| Compound | Symmetry | Case | Functional | Remark | Result |
|---|---|---|---|---|---|
| tetragonal La2Pd3IrSn4 | P-4m2 | neutral La vacancy, supercell size: 30 atoms | N12 | - | density of states within about 0.4 eV of the Fermi level 0.617 states/eV per atom |
| orthorhombic Y2AgNi3Ge4 | C222 | Hf-for-Y substitution, 1 of 6 replaced | HISS | - | density of states within about 0.4 eV of the Fermi level 0.282 states/eV per atom |
| orthorhombic MnRh6Ga | Pmmm | In-for-Ga substitution, 1 of 4 replaced | DFT-r2SCAN | - | density of states within about 0.4 eV of the Fermi level 0.942 states/eV per atom; net spin moment of the cell 0.001 μB; largest spin moment on one atom 3.547 μB |
| orthorhombic Ba2Ag3In4Ga | C222 | - | DFT-PBEsol | - | density of states within about 0.4 eV of the Fermi level 0.548 states/eV per atom |
| orthorhombic nickel monosilicide (NiSi) | Pmmn | Au-for-Si substitution, 1 of 16 replaced | OFR2 | - | density of states within about 0.4 eV of the Fermi level 0.228 states/eV per atom |
| monoclinic V6C5 | C2/m | - | DFT-PBEsol | - | density of states within about 0.4 eV of the Fermi level 0.469 states/eV per atom; shear modulus (Hill average) 189.6 GPa; Young's modulus (Hill average) 455.9 GPa; Poisson's ratio (Hill average) 0.203; longitudinal speed of sound in a polycrystal 9.348 km/s; transverse speed of sound in a polycrystal 5.709 km/s |
| hexagonal Y3IrCuNiAl3 | P-6 | - | OFR2 | - | density of states within about 0.4 eV of the Fermi level 0.769 states/eV per atom; energy of mixing from Y3IrNi2Al3 and Y3IrCu2Al3 in the P-62m structure -2.931 meV/atom |
| orthorhombic WIr2Co | Amm2 | In-for-Ir substitution (site 3 of 3), 1 of 16 replaced | DFT (LDA) | - | density of states within about 0.4 eV of the Fermi level 0.746 states/eV per atom; spin polarisation near the Fermi level 0.14 %; largest spin moment on one atom 0.547 μB |
| δ-Pd2Al3 | - | Ca-for-Pd substitution, 1 of 18 replaced | DFT-r2SCAN | - | density of states within about 0.4 eV of the Fermi level 0.235 states/eV per atom |
| tetragonal BaAg3In4 | P4/mmm | - | DFT-HSE06 | - | density of states within about 0.4 eV of the Fermi level 0.380 states/eV per atom |
| trigonal Ba3ScTa2O9 | P-3m1 | neutral antisite Ba on the Ta sublattice, supercell size: 30 atoms | DFT-r2SCAN | - | density of states within about 0.4 eV of the Fermi level 0.225 states/eV per atom |
| La6As2SbBi3 | P-1 | Te substituting for Bi (site 2 of 2), 1 in 9 | DFT-HSE06 | - | density of states within about 0.4 eV of the Fermi level 0.132 states/eV per atom |
| rhombohedral Ag6TeO8 | R-3 | neutral Ag vacancy, supercell size: 30 atoms | HSEsol | - | density of states within about 0.4 eV of the Fermi level 0.274 states/eV per atom |
| YPd5Si | P4/mmm | - | DFT-HSE06 | - | density of states within about 0.4 eV of the Fermi level 0.133 states/eV per atom |
| monoclinic Hf4Nb2C3N3 | P2/m | neutral C self-interstitial, supercell size: 24 atoms | DFT-PBEsol | - | density of states within about 0.4 eV of the Fermi level 0.284 states/eV per atom |
| WMo2VTe8 | Pmm2 | neutral Te vacancy (site 3 of 4), 24-atom cell | r2SCAN+rVV10 | doubtful: the cell, or its vacuum, may be too small for this result | density of states within about 0.4 eV of the Fermi level 0.290 states/eV per atom; spin polarisation near the Fermi level 6.78 %; net spin moment of the cell 1.478 μB; largest spin moment on one atom 1.783 μB |